First-principles data

| Crystal | Symmetry | Case | Method | Remark | Result |
|---|---|---|---|---|---|
| ordered GaP0.2As0.8 | #44 | -1.5% (001) biaxial strain | PBEsol | - | total energy per atom referenced to zero strain 4.056 meV atom⁻¹; direction-averaged in-plane stress σ_ip (positive for tension) -1.897 GPa |
| Si2CN4 | #41 | -0.5% [010] uniaxial strain | r2SCAN | - | total energy per atom referenced to zero strain 0.397 meV atom⁻¹; uniaxial stress σ (positive in tension) -1.915 GPa |
| Fe4ZnGa3 | R-3m | -2.4% uniaxial strain along [1-100] | PBEsol | doubtful | total energy per atom referenced to zero strain 4.379 meV atom⁻¹ |
| chalcopyrite ZnGeAs2 | I-42d | +1% biaxial strain in the (100) plane | SevenNet-0 (machine-learned potential) | - | total energy per atom referenced to zero strain 0.787 meV atom⁻¹; direction-averaged in-plane stress σ_ip (positive for tension) 0.548 GPa |
| Pt6GaGe | #121 | -1.6% (001) biaxial strain | PET-OMat-S (machine-learned potential) | - | total energy per atom referenced to zero strain 4.634 meV atom⁻¹; direction-averaged in-plane stress σ_ip (positive for tension) -2.936 GPa |
| Ta2MnCuPt12 | #139 | (001) in-plane biaxial strain of +1%, no out-of-plane cell relaxation | PET-OMat-S (machine-learned potential) | - | total energy per atom referenced to zero strain 4.708 meV atom⁻¹; direction-averaged in-plane stress σ_ip (positive for tension) 4.696 GPa |
| Bi3SbSeTe5 | R3m | +3% biaxial strain in the (0001) plane, other dimensions held | r2SCAN+D3(BJ) | - | total energy per atom referenced to zero strain 16.40 meV atom⁻¹; direction-averaged in-plane stress σ_ip (positive for tension) 2.477 GPa |
| CsPbInCl6 | #149 | +1.5% (0001) biaxial strain | PBEsol | - | total energy per atom referenced to zero strain 1.286 meV atom⁻¹; direction-averaged in-plane stress σ_ip (positive for tension) 0.400 GPa |
| Bi4SSeTe4 | #160 | +2% [11-20] uniaxial strain | rev-vdW-DF2 | - | total energy per atom referenced to zero strain 1.989 meV atom⁻¹; uniaxial stress σ (positive in tension) 0.992 GPa |
| hexagonal diamond Si | - | under +2.25% shear between [11-20] and [0001] | PBEsol | - | total energy per atom referenced to zero strain 1.500 meV atom⁻¹; shearing stress 1.067 GPa |
| Co4Ni | #71 | +0.8% (100) biaxial strain | PET-OMat-S (machine-learned potential) | - | total energy per atom referenced to zero strain 1.663 meV atom⁻¹; direction-averaged in-plane stress σ_ip (positive for tension) 3.041 GPa |
| InGa4P4Sb | Imm2 | +1% biaxial strain in the (001) plane | PBEsol | - | total energy per atom referenced to zero strain 1.458 meV atom⁻¹; direction-averaged in-plane stress σ_ip (positive for tension) 1.108 GPa |
| AlSe | - | sheet, -2% biaxial strain in its plane | MACE-MPA-0 (machine-learned potential) | - | total energy per atom referenced to zero strain 7.117 meV atom⁻¹; average in-plane stress σ_2D (+ tensile, − compressive) -2.042 N/m |
| Hg3Be2S5 | R3m | -3% uniaxial strain along [0001] | PET-OMat-S (machine-learned potential) | - | total energy per atom referenced to zero strain 6.667 meV atom⁻¹; uniaxial stress σ (positive in tension) -3.162 GPa |
| PbTe | #194 | +1% [0001] uniaxial strain | PBEsol | - | total energy per atom referenced to zero strain 0.450 meV atom⁻¹; uniaxial stress σ (positive in tension) 0.444 GPa |
| V5Ga4 | #139 | +0.75% (001) biaxial strain | MACE-MPA-0 (machine-learned potential) | - | total energy per atom referenced to zero strain 0.539 meV atom⁻¹; direction-averaged in-plane stress σ_ip (positive for tension) 0.811 GPa |
| Mo4Ir2PtAg | #25 | +2.25% (001) biaxial strain | SevenNet-0 (machine-learned potential) | - | total energy per atom referenced to zero strain 14.74 meV atom⁻¹; direction-averaged in-plane stress σ_ip (positive for tension) 6.617 GPa |
| Nb2C | P-3m1 | +2.25% biaxial strain in the (10-10) plane, other dimensions held | MACE-MPA-0 (machine-learned potential) | - | total energy per atom referenced to zero strain 20.44 meV atom⁻¹; direction-averaged in-plane stress σ_ip (positive for tension) 9.602 GPa |
| BaMgZn2 | #160 | -2% [0001] uniaxial strain | PBEsol | doubtful | total energy per atom referenced to zero strain 1.373 meV atom⁻¹ |
| CoPtNiSi3 | #25 | -1.2% [100] uniaxial strain | PET-OMat-S (machine-learned potential) | doubtful: it relaxed to a cell whose proportions differ from the given one's by over 8% | total energy per atom referenced to zero strain 0.014 meV atom⁻¹; uniaxial stress σ (positive in tension) -0.066 GPa |
| ordered Ge0.9Sn0.1 | #82 | -1.6% (001) biaxial strain | PET-MAD-S 1.6 (machine-learned potential) | - | total energy per atom referenced to zero strain 3.869 meV atom⁻¹; direction-averaged in-plane stress σ_ip (positive for tension) -1.632 GPa |
| Y2Ru2O7 | Fd-3m | -1% uniaxial strain along [001] | PBEsol | doubtful | total energy per atom referenced to zero strain 0.886 meV atom⁻¹; uniaxial stress σ (positive in tension) -2.302 GPa |
| ZrTe5 | Cmcm | +0.75% uniaxial strain along [001] | r2SCAN+D3(BJ) | - | total energy per atom referenced to zero strain 0.366 meV atom⁻¹; uniaxial stress σ (positive in tension) 0.475 GPa |
| MnAgIn2Te4 | #121 | +3% (001) biaxial strain | PET-OMat-S (machine-learned potential) | - | total energy per atom referenced to zero strain 5.194 meV atom⁻¹; direction-averaged in-plane stress σ_ip (positive for tension) 0.760 GPa |
| Fe10CoPd | #12 | +2% [010] uniaxial strain | EAM (force field) | - | total energy per atom referenced to zero strain 1.596 meV atom⁻¹; uniaxial stress σ (positive in tension) 2.167 GPa |
| MgAu2Ga | #225 | +0.8% (001) biaxial strain | PBEsol | doubtful: the k-mesh, or the interpolation on it, may be too coarse | total energy per atom referenced to zero strain -0.584 meV atom⁻¹; direction-averaged in-plane stress σ_ip (positive for tension) -0.195 GPa |
| MoRh8 | I4/mmm | -2% biaxial strain in the (001) plane | PET-OMAD-S (machine-learned potential) | - | total energy per atom referenced to zero strain 16.68 meV atom⁻¹; direction-averaged in-plane stress σ_ip (positive for tension) -10.08 GPa |
| MgGa2HfO6 | #146 | uniaxial ε_[0001] = +3%, ε_⊥ = 0 | MACE-MPA-0+D3(BJ) (machine-learned potential) | - | total energy per atom referenced to zero strain 7.316 meV atom⁻¹; uniaxial stress σ (positive in tension) 7.271 GPa |
| TaCo2Ni | #119 | under +4.5% shear between [100] and [001] | SevenNet-l3i5 (machine-learned potential) | - | total energy per atom referenced to zero strain 6.424 meV atom⁻¹; shearing stress 3.754 GPa |
| In6AlSb7 | #160 | -0.75% [1-100] uniaxial strain | BEEF-vdW | - | total energy per atom referenced to zero strain 0.299 meV atom⁻¹; uniaxial stress σ (positive in tension) -0.359 GPa |
| Fe3PtPd2Ni2 | #38 | +1% (010) biaxial strain | PET-OMat-S (machine-learned potential) | - | total energy per atom referenced to zero strain 1.610 meV atom⁻¹; direction-averaged in-plane stress σ_ip (positive for tension) 1.916 GPa |
| TiCo5 | #216 | (001) in-plane biaxial strain of +2.25%, no out-of-plane cell relaxation | LDA | - | total energy per atom referenced to zero strain 17.60 meV atom⁻¹; direction-averaged in-plane stress σ_ip (positive for tension) 10.52 GPa |